r2SCAN run on amorphous 3:1:2 indium-gallium-zinc oxide, O atom (bonded to 3 In; 3.27 Å from the defect) at an O vacancy with one H 3.3 Å away (charge -1; as H on metal; the missing O was bonded to 3 In and 1 Zn; the metals nearest to the vacant site are In at 1.7 Å, In at 2.1 Å, In at 2.5 Å, In at 2.7 Å and Zn at 3.7 Å) (remark: such values missed their lab check; a learned potential made the glass; it may ionize in a larger cell; metals trap two of the electrons, and in HSE06 such forms are almost never as stable as charge +1) finished: electric quadrupole coupling constant C_Q of the O-17 nucleus = 4.26 MHz, electric field gradient asymmetry parameter = 0.72
HSE06 on r2SCAN geometries run on amorphous 1:3:2 indium-gallium-zinc oxide, O atom (bonded to 1 In, 1 Ga and 1 Zn; to 1 In, 1 Ga and 2 Zn without the defect; 2.70 Å from the defect) at interstitial H (charge +1; as a hydroxyl; nearest metals Ga at 2.3 Å, Zn at 2.4 Å, Zn at 2.4 Å, Ga at 2.7 Å and Zn at 2.7 Å) (remark: such values missed their lab check; a learned potential made the glass) finished: electric quadrupole coupling constant C_Q of the O-17 nucleus = 5.06 MHz
r2SCAN run on non-crystalline In-Ga oxide of metal composition In:Ga = 1:1, O atom (bonded to 3 Ga; 3.83 Å from the defect) at an O vacancy holding one H (charge -1; as H on metal; the missing O was bonded to 1 In and 2 Ga; nearest metals Ga at 2.0 Å, Ga at 2.2 Å, In at 2.3 Å, In at 2.8 Å and In at 3.5 Å) (remark: such values missed their lab check; a learned potential made the glass; metals trap two of the electrons, and in HSE06 such forms are almost never as stable as charge +1; includes a lasting rearrangement of the glass) finished: electric quadrupole coupling constant C_Q of the O-17 nucleus = 4.08 MHz, electric field gradient asymmetry parameter = 0.87
r2SCAN run on amorphous 10:1:1 indium-gallium-zinc oxide, O atom (bonded to 3 In and 1 Zn; 3.08 Å from the defect) at an O vacancy (charge +2; the missing O was bonded to 3 In and 1 Zn; nearest metals In at 2.0 Å, Zn at 2.2 Å, In at 2.2 Å, In at 2.9 Å and Zn at 3.1 Å) (remark: such values missed their lab check; a learned potential made the glass; includes a lasting rearrangement of the glass) finished: electric quadrupole coupling constant C_Q of the O-17 nucleus = 1.24 MHz, electric field gradient asymmetry parameter = 0.10